Formula; Symmetry; Theory; Incompressibility [GPa]
WFe4Al; F-43m; DFT-r2SCAN; 174
Ca2Ir4ZnGa3; P-4m2; DFT-r2SCAN; 130
Y2Co(SO4)2(TeO3)2; P-1; r2SCAN+U; 36
La6RhGe2; P-62m; DFT-r2SCAN; 54
La2RhIr3Ga4; P-4m2; DFT-r2SCAN; 140
SrMg2Pd; Cmcm; DFT-r2SCAN; 38
Ba3P3N7; P2/c; DFT-r2SCAN; 96
Nd2Rh2In; P4/mbm; DFT-r2SCAN; 94
CaY2Ni9; R3m; DFT-r2SCAN; 135
ScPd5Te; P4/mmm; DFT-r2SCAN; 136
Ca2GaGeN; P21/m; DFT-r2SCAN; 61
Y5Te4S; I4/mmm; r2SCAN+rVV10; 66